formula; space group; case; functional; remark; result
Ba1 Se3 Si1; C2/m; -; r²SCAN; -; "ρ 4.578 g/cm^3; ⟨d_NN⟩ 2.469 angstrom; length of lattice vector a 11.45 angstrom; lattice parameter b 9.452 angstrom; c 5.402 angstrom; β (conventional cell) 93.33 deg"
hexagonal WN; P-6m2; -; HISS; without LO-TO splitting; highest-frequency Γ mode without LO–TO splitting 512 cm^-1
F6 Li1 Pt1 Rb1; P312; -; r²SCAN; -; "wavenumber of the lowest-lying optical phonon at the Brillouin zone centre (negative if imaginary) 62.04 cm^-1; ⟨ε_∞⟩ 2.137; zero-frequency electronic refractive index (directional average) 1.462; signed birefringence (n_ε − n_ω) -0.042"
KAu2PSe4; I222; at 1.5 GPa; HISS; -; wavenumber of the lowest-lying optical phonon at the Brillouin zone centre (negative if imaginary) 23.27 cm^-1
Cd7 S4 Se3; Imm2; -; r2SCAN+D4; -; electron effective mass 0.13 m₀
Cu4 Sn1 Te4; I-42m; -; BEEF-vdW; -; volume 26 A^3/atom
ZrSi2C3; Imm2; -; PBE0-1/3; without LO-TO splitting; highest-frequency Γ mode without LO–TO splitting 826 cm^-1
C1 Mo2 N1 Ta2; Imm2; -; PBEsol; -; intrinsic resistivity at 300 K 29 micro-ohm cm
Mg4 Ra2 S3 Se3; C2; -; PET-MAD-S 1.6 (machine-learned potential); -; formation energy per atom -1.8 eV per atom
Pt1 Ti3 Zn2; P-3m1; -; r²SCAN; -; "DOS within ~0.2 eV of E_F 1.057 states/eV per atom; direction-averaged Drude plasma frequency 3.093 eV; ab-plane unscreened plasma frequency 3.019 eV; bare c-axis plasma frequency ω_p,c 3.235 eV; product of resistivity and electron mean free path, averaged over directions 12.29 10⁻¹⁶ Ω m²; basal-plane ρλ 13.00 10⁻¹⁶ Ω m²"
S2 Sn1; R-3m; -; HSE06+D3(BJ); -; wavenumber of the lowest-lying optical phonon at the Brillouin zone centre (negative if imaginary) 27.93 cm^-1
Cr1 N3 Nb1 W1; P3m1; -; RPA@r2SCAN; "not the ground state; doubtful"; formation energy per atom -0.6 eV per atom
Mg1 Se3 Zn2; P3m1; -; PBEsol; -; "ρ 4.591 g/cm^3; ⟨d_NN⟩ 2.460 angstrom; length of lattice vector a 4.050 angstrom; c 9.982 angstrom; average Se-site bond length (4 nearest neighbors) 2.486 angstrom"
Au1 In5 Y1; P4/mmm; -; r²SCAN; -; "ρ 8.363 g/cm^3; ⟨d_NN⟩ 2.963 angstrom; length of lattice vector a 4.770 angstrom; c 7.503 angstrom; average Au-site bond length (8 nearest neighbors) 2.855 angstrom"
Al6 As5 Sb1; P3m1; -; PBEsol; -; calculated band gap E_g 0.6 eV
In1 Si1 Y2; Amm2; -; HSE06; doubtful: it includes the strain energy of another functional's geometry; formation energy per atom -0.7 eV per atom
As2 Ba1 Be2; I4/mmm; -; r²SCAN; without LO-TO splitting; highest-frequency Γ mode without LO–TO splitting 519 cm^-1
Pt2 S1 Se5 Zr1; P3m1; [0001] axis strained by +2.25%, remaining dimensions unchanged; r2SCAN+D3(BJ); without LO-TO splitting; highest-frequency Γ mode without LO–TO splitting 316 cm^-1
CdSnPAs; R3m; -; LDA; -; volume 26 A^3/atom
Ga2 Ge1 S1; I-42d; under 4 GPa; MS2; -; volume 21 A^3/atom
Al2 In3 N3 Sb2; R3m; -; HSE06; -; DOS within ~0.2 eV of E_F 0.149 states/eV per atom
Al1 Hf2 Pt3; R-3m; -; MACE-MPA-0 (machine-learned potential); without LO-TO splitting; highest-frequency Γ mode without LO–TO splitting 350 cm^-1
Ge1 O8 Si3; R-3; -; MS2; -; formation energy per atom -2.2 eV per atom
La2RhAu; R3m; -; PBEsol; -; θ_D^el 169.9 K
Li2ZnBrCl3; Cm; -; PBEsol; -; "Voigt–Reuss–Hill shear modulus 6.84 GPa; VRH Young's modulus 17.99 GPa; ω_max(Γ) of the simulation cell 366.1 cm^-1; energy of mixing ΔE_mix (reference states: Li2ZnBr4 and Li2ZnCl4, both in space group P-42m) 1.123 meV atom⁻¹; isotropic Poisson ratio (VRH) 0.315; longitudinal sound speed in the polycrystalline material 3.077 km/s"
Al1 B2 Ga1 O7 Sr1; R3; ε_biax = +3% in the (0001) plane, all other strains zero; MACE-MPA-0 (machine-learned potential); without LO-TO splitting; highest-frequency Γ mode without LO–TO splitting 1178 cm^-1
RbCsI2Se6; Pm; -; r²SCAN; -; volume 38 A^3/atom
KSrHgAs; F-43m; -; PBEsol; doubtful; "⟨ε_∞⟩ 19.64; average lattice thermal conductivity at room temperature 0.626 W/mK; direction-averaged lattice contribution to the thermal conductivity at room temperature with every element isotopically pure 0.628 W/mK; zero-frequency electronic refractive index (directional average) 4.432"
Ga1 Mg1 Ru1; Pmmm; -; r2SCAN+rVV10; -; volume 18 A^3/atom
Ga2 In1 Sb3; I-4m2; under 3 GPa; PBEsol; -; "wavenumber of the lowest-lying optical phonon at the Brillouin zone centre (negative if imaginary) 33.61 cm^-1; average lattice thermal conductivity at room temperature 9.865 W/mK; lattice thermal conductivity perpendicular to the c axis at room temperature 10.81 W/mK; direction-averaged lattice contribution to the thermal conductivity at room temperature with every element isotopically pure 9.957 W/mK"
Ag1 Au2 Zn1; P4/mmm; -; r2SCAN+SOC; -; "DOS within ~0.2 eV of E_F 0.262 states/eV per atom; avg. Fermi velocity v_F 11.74 10⁵ m/s"
Mg1 Rh2 W1; P4/mmm; -; r²SCAN; -; wavenumber of the lowest-lying optical phonon at the Brillouin zone centre (negative if imaginary) 134.3 cm^-1